First-principles data

According to r2SCAN, PdPtSi (P-62m) has an electron occupation of the 4d subshell per palladium atom of 9.3, an occupied Pd 4d band center relative to the Fermi level of -3.28 eV, an electron occupation of the 5d subshell per platinum atom of 9.0, an occupied Pt 5d band center relative to the Fermi level of -4.28 eV, an electron occupation of the 3p subshell per silicon atom of 2.8 and an occupied Si 3p band center relative to the Fermi level of -4.85 eV.

At the r2SCAN level, YZr5In6 (Immm) shows an electron occupation of the 5p subshell per indium atom of 2.3 and an occupied In 5p band center relative to the Fermi level of -2.68 eV.

According to r²SCAN+rVV10, C18H28CuN6O10 (P-1) has an electron occupation of the 2p subshell per nitrogen atom of 3.3, a barycentre of the filled part of the N 2p band referenced to the valence band edge Ev of -6.80 eV, an electron occupation of the 1s subshell per hydrogen atom of 0.6, a barycentre of the filled part of the H 1s band referenced to the valence band edge Ev of -7.02 eV, an electron occupation of the 3d subshell per copper atom of 9.3 and a barycentre of the filled part of the Cu 3d band referenced to the valence band edge Ev of -2.16 eV.

According to r²SCAN+rVV10, C16H17N3O3 (P-1) has an electron occupation of the 2p subshell per nitrogen atom of 2.7 and a barycentre of the filled part of the N 2p band referenced to the valence band edge Ev of -5.31 eV.

At the r2SCAN level, CaAuGaAl (Amm2) shows an electron occupation of the 3p subshell per aluminum atom of 2.5 and an occupied Al 3p band center relative to the Fermi level of -3.07 eV.

According to r2SCAN, Cs2CdGe (Cmcm) has an electron occupation of the 5p subshell per cesium atom of 6.0, a barycentre of the filled part of the Cs 5p band referenced to the valence band edge Ev of -10.39 eV, an electron occupation of the 4d subshell per cadmium atom of 10, a barycentre of the filled part of the Cd 4d band referenced to the valence band edge Ev of -8.87 eV, an electron occupation of the 4s subshell per germanium atom of 1.8 and a barycentre of the filled part of the Ge 4s band referenced to the valence band edge Ev of -7.37 eV.

According to r²SCAN+rVV10, Cs2BaCu2Cl6 (C2/m) has an electron occupation of the 3p subshell per chlorine atom of 5.7 and a barycentre of the filled part of the Cl 3p band referenced to the valence band edge Ev of -3.57 eV.

At the r2SCAN level, Cs2CdV2O6Cl2 (Cm) shows an electron occupation of the 5p subshell per cesium atom of 6.0, a barycentre of the filled part of the Cs 5p band referenced to the valence band edge Ev of -5.82 eV, an electron occupation of the 4d subshell per cadmium atom of 9.9, a barycentre of the filled part of the Cd 4d band referenced to the valence band edge Ev of -6.32 eV, an electron occupation of the 3d subshell per vanadium atom of 3.0 and a barycentre of the filled part of the V 3d band referenced to the valence band edge Ev of -3.16 eV.